Calculated properties

We ran rev-vdW-DF2 on the reaction SiBrCH3* → CH3* + SiBr* on Si-terminated Mo5Si3(110) and found that its carbon-silicon distance in the activated complex (bond being broken) is 2.27 Å, its imaginary frequency of the transition state (magnitude, rigid slab) is 323 cm-1, its net Bader charge of the adsorbate at the transition state is -0.44 e and its E_ZPE(TS) − E_ZPE(IS) is -0.06 eV.